First-principles data

With r²SCAN ΔSCF on r²SCAN+rVV10 geometries, we obtain for a Si atom (in ClHSi; bonded to H and Cl, and to O and Ru of the surface) of reacted SiH2Cl2 (split into ClHSi (on O and Ru), H (on Ru) and Cl (on Ru)) on Ru(0001)-(2×2) with 0.25 ML of O in hcp sites (areal coverage of 0.99 per square nanometer) (remark: not checked against measurements; other products may be lower) a core-level Si 2p3/2 binding-energy shift (relative to Si bonded to 2 H and 2 Cl in gaseous SiH2Cl2, after adding the adsorbate-free surface's work function) of -3.21 eV, an initial-state part of the Si 2p3/2 shift (relative to Si bonded to 2 H and 2 Cl in gaseous SiH2Cl2, after adding the adsorbate-free surface's work function) of -0.19 eV and a final-state (screening) part of the Si 2p3/2 shift (relative to Si bonded to 2 H and 2 Cl in gaseous SiH2Cl2, after adding the adsorbate-free surface's work function) of -3.02 eV. Calculations on the oxidative attack of HO2⁻ on the Si–Si bond of the SiH(SiH3)(OH)–SiH3 cluster model of Si in water (with 3 extra water molecules treated explicitly, 1 mol L⁻¹ etchant, oxidation via a multistep mechanism) with r²SCAN-D4/SMD//B3LYP-D4 (remark: this method missed its lab check) yield a Gibbs energy barrier at 25 °C (largest rise from the reactants or any minimum reached first) of 33.1 kJ/mol and a log10 of the Eyring rate per bond in s⁻¹ (25 °C, 1 mol/L of etchant) of 7.0. With GGA-PBEsol, we obtain for the Ru adatom on pseudomorphic 2 ML Ni/Cu(111) (remark: the added element's arrangement is assumed) a distance to the nearest Ni atom (at the easiest hop's saddle) of 2.25 Å, a height above the clean surface's outermost atom (at the easiest hop's saddle) of 1.65 Å, a Bader charge (at the easiest hop's saddle) of 0.05 e and a magnitude of its Hirshfeld spin moment (at the easiest hop's saddle) of 2.18 μB. Calculations on Ru_i in Si (charge 0, spin 1, about Td symmetry, nucleus: Si with 4 Si at 2.33 to 2.35 Å, 4.79 Å from the atom with the most spin, mean of 4 alike) with PBEsol on HSE06 geometries yield a net spin on the atom (in its Voronoi cell) of 0.008 electrons.